Calculated properties

crystal  space group  case  functional  remark  result
SiC  F-43m  in tension along [100], other stresses relaxed  r²SCAN  on a k-mesh that may miss the band edges  theoretical energy gap Eg at tensile strain ε = 12.5% 0.99 eV; theoretical energy gap Eg at tensile strain ε = 15% 0.85 eV; theoretical energy gap Eg at tensile strain ε = 17.5% 0.71 eV; theoretical energy gap Eg at tensile strain ε = 20% 0.58 eV; theoretical energy gap Eg at tensile strain ε = 22.5% 0.46 eV; theoretical energy gap Eg at tensile strain ε = 25% 0.34 eV
amorphous oxide of In and Zn in the atomic ratio 2:1  -  O atom (bonded to 4 In; 3.08 Å from the defect) at an O vacancy (charge +2; the missing O was bonded to 3 In; nearest metals In at 2.2 Å, In at 2.4 Å, In at 2.6 Å, In at 3.2 Å and Zn at 3.3 Å)  r²SCAN  such values missed their lab check; a learned potential made the glass  ¹⁷O quadrupole coupling C_Q (eQV_zz/h) -2.69 MHz; EFG asymmetry parameter η 0.51
glassy InGaZnO4  -  O atom (bonded to 1 In and 2 Zn; 3.62 Å from the defect) at interstitial H (charge +1; as a hydroxyl; nearest metals Zn at 2.5 Å, Ga at 2.5 Å, In at 2.6 Å, Zn at 2.6 Å and In at 2.9 Å)  HSE06 on r2SCAN geometries  such values missed their lab check; a learned potential made the glass; includes a lasting rearrangement of the glass  ¹⁷O quadrupole coupling C_Q (eQV_zz/h) 6.43 MHz
unimolecular decomposition of CH2FCH2F(g) to CH2FCH2(g) and F(g)  -  parent molecule: 1,2-difluoroethane  ωB97M-V//ωB97X-D3(BJ)  not checked against measurements  bond dissociation energy at 0 K 4.79 eV